Crystal; Space group; Case; Method; Remark; Result
amorphous InGaO_x (In/Ga = 3/1); -; "O atom (of a hydroxyl; neighbours In at 2.10 Å (which has 4 O), In at 2.21 Å (6 O); H at 0.983 Å; 0.98 Å from the defect) at interstitial H (charge -1; as a hydroxyl; nearest metals In at 2.6 Å, In at 2.8 Å, In at 2.8 Å, In at 2.9 Å and Ga at 3.0 Å)"; r2SCAN; "not checked against measurements; a learned potential made the glass; the structure isn't a minimum in HSE06; it may ionize in a larger cell; metals trap two of the electrons, and in HSE06 such forms are almost never as stable as charge +1; includes a lasting rearrangement of the glass; without the cell's charged background, about 0.2 eV higher per unit of positive charge; with the core hole its sign may differ"; "initial-state O 1s binding-energy shift (relative to its element's mean in the defect-free film) -0.01 eV; initial-state O 1s binding-energy shift (relative to the same atom without the defect) -0.08 eV"
Ge-Ge bond cleavage in Ge(GeH3)(OH)2-GeH3 (a cluster model of germanium) by NH2O⁻ in aqueous solution; -; associative pathway, 3 additional explicit waters, etchant concentration 1 mol/L; r2SCAN-D4/SMD//B3LYP-D4; this method missed its lab check; "Gibbs energy of the reactant complex relative to the separated reactants (25 °C) -10.0 kJ/mol; Gibbs energy of the first intermediate relative to the separated reactants (adduct, 25 °C) 6.9 kJ/mol; Gibbs energy of the second transition state relative to the separated reactants (Ge-Ge breaks, 25 °C) 51.9 kJ/mol; Gibbs energy of the second intermediate relative to the separated reactants (with the bond broken and a new group on the center, 25 °C) 40.6 kJ/mol; Gibbs energy of the third transition state relative to the separated reactants (H transfer, 25 °C) 56.3 kJ/mol; Gibbs energy of the product complex relative to the separated reactants (25 °C) -2.3 kJ/mol"
bare (111)-oriented copper surface; -; "C atom (bonded to H, C and N; one of 2 alike) of intact adsorbed 1,3-dimethylimidazol-2-ylidene, adsorbate coverage of 1.14 per nm²"; r2SCAN on r2SCAN+rVV10 geometries; -; Bader charge of C (ground state) 0.47 e
indium gallium zinc oxide; R3m; gallium-site cobalt; r2SCAN; this charge state isn't settled; "distance from the Co atom to its nearest neighbour, O (charge 0) 1.87 Å; displacement of the Co atom from the lattice site (charge 0) 0.06 Å"
amorphous In-Ga-Zn-O (In:Ga:Zn = 2:3:1); -; In atom (bonded to 6 O at 2.12 to 2.43 Å), quenched sample no. 1, free of defects; LAK on r2SCAN geometries; "such values missed their lab check, which had only other elements; a learned potential made the glass"; quadrupole coupling C_Q of ¹¹⁵In 105 MHz
ruthenium; P6_3/mmc; (0001)[1-100] shear superimposed on a constant hydrostatic tensile stress of 2 GPa, other stress components relaxed, stress and strain relative to the hydrostatic state; r2SCAN; -; "shortest Ru-Ru distance (among the unstrained crystal's neighbours, at the highest stress) 2.54 Å; longest Ru-Ru distance (among the unstrained crystal's neighbours, at the highest stress) 2.88 Å"
β-Si3N4 (0001) surface with NH2 and NH densities of 6.0 and 6.0 nm⁻², respectively; -; "reaction N-SiH2I* + NH3 → N-SiH2(NH2)* + HI (co-reactant's ligand exchange; following N-H* + SiH2I2 → N-SiH2I* + HI; the grafted Si is bonded to one NH of the surface), lateral cell area of 1.50 nm²"; RPBE//r2SCAN+rVV10; not checked against measurements; "adsorption energy before reaction (negative if bound) 0.00 eV; reaction energy (from the separated reactants to the separated products) 0.50 eV; reaction energy (from the separated reactants to the adsorbed products, before desorption) 0.11 eV; desorption energy of the gaseous product 0.39 eV"
bare AlN(10-10); -; "surface Al atom (bonded to 3 N, and to F of the adsorbate; 0.1 Å above the adsorbate-free surface's top heavy atom) beside reacted HF (split into F (on Al) and H (on N)), coverage 1.08 per nm²"; PBEsol ΔSCF on r2SCAN+rVV10 geometries; "its lab check passed, but had no case like this; other products may be lower"; core-level Al 2p3/2 binding-energy shift (relative to the substrate's own line) 0.61 eV